Al2Cu (space group #11), (010) surface, slab thickness = 7.0 Å; EAM (force field); surface energy: 1.28 J/m2
SrMn2Ge2 (space group #139), aluminum atom occupying a germanium lattice site (Al_Ge), 1 out of 10; AM05; N(E) within ~0.4 eV of EF: 0.816 states/eV per atom; degree of spin polarisation around EF: -18.99 %; net spin magnetisation per cell: 32.27 Bohr magnetons; largest local magnetic moment (spin contribution): 3.308 Bohr magnetons
Ta2Mo2S3Se5 (space group #156); HSE06; N(E) within ~0.4 eV of EF: 0.308 states/eV per atom
SrMg2Zn2O5 (space group #12); MACE-MPA-0 (machine-learned potential); ΔEf: -2.21 eV/atom
HfTaNbN3 (space group #156), neutral missing hafnium atom (V_Hf) (site 1 of 2), 48-site supercell, all Δμ = 0 relative to the elemental phases; r2SCAN; E_form: 1.39 eV
YInO3 (space group Pnma), (001) surface, 8.2 Å film; HSE06; surface energy: 1.32 J/m2
BaTiO3 (BTO) (space group #12), neutral hydrogen interstitial defect (H_i), 30-site supercell, all Δμ = 0 relative to the elemental phases; r2SCAN+rVV10 (remark: doubtful: it includes the strain energy of another functional's geometry); E_form: 0.80 eV
MgBeZn2Te4 (space group P3m1), Sb substituting for Zn (site 1 of 2), 1 in 8; WC; net spin magnetisation per cell: 0.943 Bohr magnetons; largest local magnetic moment (spin contribution): 0.208 Bohr magnetons